compound	symmetry	method	result
GeO$_{4}$Zn$_{2}$	R$\bar{3}$	r²SCAN	mean Bader charge (Zn) 1.36 e; mean Bader charge (Ge) 2.48 e; mean Bader charge (O) -1.30 e
As$_{2}$Na$_{8}$Te	Immm	r2SCAN+rVV10	mean Bader charge (Na) 0.79 e; mean Bader charge (As) -2.28 e; mean Bader charge (Te) -1.72 e
FeHf$_{2}$Pt$_{9}$	P4/mmm	r²SCAN	mean Bader charge (Hf) 2.00 e; mean Bader charge (Fe) 1.05 e; mean Bader charge (Pt) -0.56 e
CaYRhGe2	C2/m	r²SCAN	mean Bader charge (Ca) 1.35 e; mean Bader charge (Y) 1.67 e; mean Bader charge (Rh) -1.05 e; mean Bader charge (Ge) -0.98 e
RbLi2PSe4	I-42m	r2SCAN+rVV10	mean Bader charge (Rb) 0.78 e; mean Bader charge (Li) 0.90 e; mean Bader charge (P) 0.58 e; mean Bader charge (Se) -0.79 e
La4PdZn3	P4/mmm	r²SCAN	mean Bader charge (La) 1.20 e; mean Bader charge (Pd) -1.48 e; mean Bader charge (Zn) -1.10 e
BaH$_{5}$Ir	Pna2$_{1}$	r²SCAN	mean Bader charge (Ba) 1.53 e; mean Bader charge (Ir) 0.17 e; mean Bader charge (H) -0.34 e
NTi$_{4}$	Cmmm	r²SCAN	mean Bader charge (Ti) 0.50 e; mean Bader charge (N) -1.99 e